Simulation summary

| compound | space group | functional | ΔE_f [eV per atom] |
|---|---|---|---|
| Ga₂CuAsTe₂ | I4̄m2 | r²SCAN | -0.36 |
| zincblende BePo | - | r²SCAN | -0.12 |
| Ce5Si3 | P63/mcm | r²SCAN | -0.61 |
| Sr₃GaGe₃ (strontium gallium germanide) | Imm2 | r²SCAN | -0.66 |